Calculated properties

rev-vdW-DF2 predicts that the reaction MoCp(CO)(NO)* → MoCp(CO)* + NO* on Mo(111) (remark: this method missed its lab check; the saddle has no imaginary mode on a rigid slab) has an E<sub>TS</sub> − E<sub>IS</sub>, with the adsorbed reactant as initial state of 0.24 eV.
DD-RSH-CAM predicts that substitutional boron on the oxygen site in α-quartz SiO<sub>2</sub> (remark: the host's gap may be too wide) has an ε(0/-) − E<sub>v</sub> of 7.50 eV, an E<sub>c</sub> − ε(0/-) of 3.42 eV, an ε(-/2-) − E<sub>v</sub> of 8.68 eV, an E<sub>c</sub> − ε(-/2-) of 2.25 eV, an ε(2-/3-) − E<sub>v</sub> of 10.15 eV and an E<sub>c</sub> − ε(2-/3-) of 0.77 eV.